Calculated properties

With HSE06+D3, we obtain for trigonal Hf2SSe5Ti (P3m1, No. 156) (+1.5% biaxial strain in the (0001) plane) a calculated E_gap of 0.8 eV.
With SevenNet-l3i5 (machine-learned potential), we obtain for NiTa2Ge2 (C2/m) a G_VRH of 38.47 GPa, a Young's modulus E in the Hill approximation of 108.0 GPa, a Poisson's ratio ν_H in the Hill approximation of 0.403, a polycrystalline longitudinal sound velocity of 4.407 km s⁻¹, an isotropic aggregate V_S of 1.776 km s⁻¹ and an elastic Debye temperature θ_D of 240.6 K.
Calculations on tetragonal BGa3P4 (I-42m, No. 121) (Fmm2 order) with HSE06 (remark: doubtful: it includes the strain energy of another functional's geometry) yield a total-energy difference E − E(ordered P-4m2) of -59.23 meV atom⁻¹.
With rVV10, we obtain for monoclinic C10H16N4O4 (P2_1/c, No. 14) (at 2 GPa) a calculated E_gap of 3.0 eV.
With HSE06, we obtain for thortveitite-type In2O7Si2 a calculated E_g^dir of 4.810 eV and a hole effective mass m_h* harmonically averaged over directions of 1.704 mₑ.
Calculations on orthorhombic AsAu2KO4 (I222, No. 23) with HSE12s yield a calculated E_g^dir of 2.402 eV.
Calculations on monoclinic ordered Cs0.5Rb0.5Ag3Te2 (C2/m, No. 12) (+1.6% uniaxial strain along [001]) with PBEsol (remark: doubtful: the result may have an error that comes from the set-up or the analysis) yield a hole effective mass m_h* harmonically averaged over directions of 0.468 mₑ.
With HSE06, we obtain for rhombohedral I6In2RbY (R3, No. 146) (remark: doubtful) a CBM effective mass of 1.83 mₑ.